Computed values

crystal & symmetry & functional & mean altermagnetic spin-splitting energy calculated with the HSE06 hybrid functional [eV] \\
\hline
Mn$_2$O(AsO$_4$) & C2/c & a test of r²SCAN+U's magnetic order (no splitting calculated) & 0.000 \\
FeCrO$_2$(OH)$_2$ & P2$_1$ & a test of r²SCAN+U's magnetic order (no splitting calculated) & 0.000 \\